Calculated properties

At the AM05 level, VTaNbC3 (C2/m) (C2/m site ordering, fraction of unlike pairs = 56%) (remark: doubtful: it includes the strain energy of another functional's geometry) shows an energy relative to the C2/m order with 67% unlike pairs of -0.115 meV/atom.

According to DFT-PBE, Zr2SnPtS8 (C2/m) (C2/m site ordering, fraction of unlike pairs = 33%) has an energy relative to the C2/m order with 67% unlike pairs of -26.38 meV/atom.